Formula	Method	Remark	Result
surface reaction AlH<sub>3</sub>Cl_ads → AlH<sub>2</sub>Cl_ads + H_ads on single-crystal Mo(110)	harmonic transition-state theory on RPBE//rev-vdW-DF2	a bond is so stretched that an adsorbate may be little more than its pieces; the program warned about an electronic state; the barrier may be too low, as DFT didn't follow the whole path	log10 of the forward rate coefficient in s⁻¹ at 200 °C 8.1; log10 of the forward rate coefficient in s⁻¹ at 300 °C 9.0; log10 of the forward rate coefficient in s⁻¹ at 400 °C 9.6
surface reaction CH<sub>2</sub>NH<sub>2</sub>_ads → CH<sub>2</sub>NH_ads + H_ads on single-crystal Ru(0001)	harmonic transition-state theory on r²SCAN+rVV10//rev-vdW-DF2	the same calculation in rev-vdW-DF2 missed its lab check on barriers	log10 of the forward rate coefficient in s⁻¹ at 200 °C 2.3; log10 of the forward rate coefficient in s⁻¹ at 300 °C 4.2; log10 of the forward rate coefficient in s⁻¹ at 400 °C 5.5; log10 of the reverse rate constant in s⁻¹ at 300 °C, per site at unit coverages 1.0